Relaxed structures from a DFT study of the gas-phase protolysis Ti(CH3)Cl3 + HN(CH3)2 → Ti(N(CH3)2)Cl3 + CH4

They can include metastable forms and fragments. Learned potentials proposed many of the starting structures.

The reactants' complex (3 C, 3 Cl, 10 H, 1 N and 1 Ti atoms, singlet), relaxed in ωB97X-D3(BJ):
18
pbc="F F F"
Ti -0.181 -1.145 1.109
C -1.781 -1.325 -0.164
H -2.141 -2.361 -0.105
H -1.542 -1.076 -1.209
H -2.565 -0.65 0.22
Cl -1.036 -2.561 2.577
Cl 1.496 -2.396 0.353
Cl -0.156 0.633 2.464
C -0.333 1.489 -0.762
H -0.451 2.111 0.135
H -1.318 1.109 -1.057
H 0.075 2.107 -1.578
N 0.573 0.369 -0.443
H 0.653 -0.226 -1.263
C 1.924 0.883 -0.133
H 2.608 0.043 0.04
H 2.307 1.503 -0.961
H 1.868 1.493 0.777
